Simulation summary

* amorphous multicomponent oxide with In, Ga and Zn cations in a mole ratio of 1:3:2, H on metal at an O vacancy holding one H (charge +1): r2SCAN meta-GGA (remark: such values missed their lab check, which had only other elements; a learned potential made the glass; some sites include a lasting rearrangement of the glass) ²H quadrupole coupling e²qQ/h (C_Q), average magnitude over 24 sites 0.063 MHz, smallest absolute ²H quadrupole coupling constant C_Q among 24 sites 0.032 MHz, unsigned quadrupolar coupling C_Q of the ²H nucleus, greatest value among 24 sites 0.089 MHz, variability (1 SD) in the magnitude of the ²H QCC (C_Q) across 24 sites 0.015 MHz, mean absolute value of C_Q(H-2) over the 6 sites bonded to 2 Ga 0.071 MHz, ²H NQCC magnitude abs(C_Q), averaged over the 6 sites where it is bonded to 1 Ga and 1 Zn 0.076 MHz
* amorphous In-Ga-Zn oxide (In:Ga:Zn = 3:2:1), H on metal at an O vacancy holding two H (charge 0): LAK on r²SCAN geometries (remark: such values missed their lab check, which had only other elements; a learned potential made the glass; some sites include a lasting rearrangement of the glass) ²H quadrupole coupling e²qQ/h (C_Q), average magnitude over 16 sites 0.074 MHz, smallest absolute ²H quadrupole coupling constant C_Q among 16 sites 0.049 MHz, unsigned quadrupolar coupling C_Q of the ²H nucleus, greatest value among 16 sites 0.111 MHz, variability (1 SD) in the magnitude of the ²H QCC (C_Q) across 16 sites 0.015 MHz, ²H NQCC magnitude abs(C_Q), averaged over the 3 sites where it is bonded to 1 Ga and 1 Zn 0.084 MHz, ²H NQCC magnitude abs(C_Q), averaged over the 6 sites where it is bonded to 1 In and 1 Ga 0.069 MHz
* amorphous In2O3, H on metal at interstitial H (charge -1): HSE06 on r²SCAN geometries (remark: such values missed their lab check, which had only other elements; a learned potential made the glass; some sites aren't minima in HSE06; some sites include a lasting rearrangement of the glass; most sites probably have a lower form) ²H quadrupole coupling e²qQ/h (C_Q), average magnitude over 28 sites 0.050 MHz, smallest absolute ²H quadrupole coupling constant C_Q among 28 sites 0.020 MHz, unsigned quadrupolar coupling C_Q of the ²H nucleus, greatest value among 28 sites 0.086 MHz, variability (1 SD) in the magnitude of the ²H QCC (C_Q) across 28 sites 0.017 MHz, mean absolute value of C_Q(H-2) over the 3 sites bonded to 1 In 0.045 MHz, mean absolute value of C_Q(H-2) over the 22 sites bonded to 2 In 0.053 MHz